Simulation summary

With DFT-PBEsol, we obtain for interstitial C at the coincidence interface of Si-terminated CoSi2(111) with bcc Ta(110) (one solute atom per 1.22 nm², matched at 5:8 surface cells, rotated by 24.7°, Ta strained by 0.5% and -1.5%) (remark: not checked against measurements; an idealized interface, with no sites tried inside the Ta; it's nearly two separate defects in one place) a segregation energy from its most stable form, which pushes one Co off its site into an interstice, in bulk CoSi2 (negative if bound) (most stable site) of -2.87 eV.
Calculations on interstitial C at the coincidence interface of Si-terminated CoSi2(111) with β-Si3N4(0001) (one solute atom per 0.49 nm², matched at 4:1 surface cells, rotated by 0°, Si3N4 strained by -1.2% and -1.2%) with DFT-PBEsol (remark: not checked against measurements; an idealized interface, with no sites tried inside the Si3N4; it's nearly two separate defects in one place; depends on the coverage, as the cell is narrow) yield a segregation energy from its most stable form, which pushes one Co off its site into an interstice, in bulk CoSi2 (negative if bound) (most stable site) of -0.63 eV.